crystal & case & method & remark & result \\
\hline
amorphous InGaZnO$_4$ generated with a cooling rate of 3 K/ps & O atom (bonded to 1 In, 1 Ga and 1 Zn; 3.05 Å from the defect) at an O vacancy (charge 0; the missing O was bonded to 2 In and 2 Zn; nearest metals In at 1.9 Å, In at 1.9 Å, Zn at 2.2 Å, Zn at 2.3 Å and Ga at 3.4 Å) & DFT (r2SCAN) & such values missed their lab check; a learned potential made the glass & ¹⁷O quadrupolar coupling constant C_Q 4.68 MHz; EFG asymmetry parameter η 0.07 \\
AlCl3 adsorbed on Al-terminated Al3Ta(110) with 17.2 × 10¹⁴ atoms/cm² of predeposited Al & 1.4 nm² cell & rev-vdW-DF2 & this method missed its lab check on clean surfaces & chemisorption or physisorption energy (negative if bound) -1.21 eV; E$_{ads}$ − E$_{ads}$(clean surface), positive if weaker 1.11 eV \\
single copper adatom at the B-type step edge, with its triangular microfacet, on rhenium (0001) & - & transition-state theory on RPBE with r2SCAN+rVV10's prefactor & the same calculation in r2SCAN+rVV10 missed its lab check on barriers & jump rate per path over the step edge to the lower terrace at 25 °C 1.1e+08 s⁻¹; jump rate per path over the step edge to the lower terrace at 100 °C 7.8e+08 s⁻¹; jump rate per path over the step edge to the lower terrace at 250 °C 7.2e+09 s⁻¹; jump rate per path over the step edge to the lower terrace at 400 °C 2.5e+10 s⁻¹ \\
gaseous MoH2F4 & name: tetrafluorodihydridomolybdenum & G0W0@ωB97X-D3(BJ)//ωB97X-D3(BJ) & not checked against measurements & BE of occupied level 7 (levels counted from the highest, degeneracies grouped) 16.8 eV; BE of occupied level 8 (levels counted from the highest, degeneracies grouped) 17.0 eV; BE of occupied level 9 (levels counted from the highest, degeneracies grouped) 17.3 eV; BE of occupied level 10 (levels counted from the highest, degeneracies grouped) 17.7 eV; BE of occupied level 11 (levels counted from the highest, degeneracies grouped) 18.2 eV; BE of occupied level 12 (levels counted from the highest, degeneracies grouped) 36.1 eV \\